{"compound": "NH₃ on Mo(110) precovered with 1.1 ethylbenzene molecules per nm²", "system": "1.75 nm² cell, PhEt: ethylbenzene", "method": "rev-vdW-DF2", "minimum bond length from adsorbed-species nitrogen to surface molybdenum [Å]": 2.30, "maximum N-H bond length within the adsorbate [Å]": 1.03}
{"compound": "NEt3 adsorbed on bare β-Mo2N(001)", "system": "coverage 0.69 per nm², intact", "method": "rev-vdW-DF2", "remark": "the surface is metastable, as it has a lower form", "min. d(N–Mo), adsorbate N to surface Mo [Å]": 2.43}
{"compound": "SiClN(CH₃)₂ on Si-terminated Mo₃Si(110)", "method": "rev-vdW-DF2", "minimum bond length from adsorbed-species nitrogen to surface molybdenum [Å]": 2.37, "nearest-neighbor distance from adsorbate Si to surface Si [Å]": 2.35, "minimum bond length from adsorbed-species silicon to surface molybdenum [Å]": 2.47, "maximum C-N bond length within the adsorbate [Å]": 1.49, "length of the N–Si bond in the adsorbed state [Å]": 1.83, "length of the Si–Cl bond in the adsorbed state [Å]": 2.10}